1. ZnHg3S4 (space group Amm2, #38): HSE06 cell volume per atom 24 A^3/atom
2. SrLuAuS3 (space group Cmcm, #63): LDA (remark: doubtful: it includes the strain energy of another functional's geometry) ΔHf -1.6 eV atom⁻¹
3. KAuTe2 (space group P4/mbm): PBEsol electron effective mass m* 0.58 m₀
4. KCl2 (space group C2/m): r2SCAN (remark: without LO-TO splitting) ω_max(Γ) 384 cm^-1